DFT results

Task: estimate the r²SCAN+U result for monoclinic As6Mg4Mn5O24 in #5 (element: Mg).
Answer: average Mg binding energy 6.84 eV atom⁻¹, average voltage for full Mg extraction 3.42 V, (V_filled − V_empty)/V_empty for Mg insertion 13.0 %, ΔE vs. competing phases (all Mg extracted) 109 meV/atom and voltage averaged over the extraction of all magnesium 3.42 V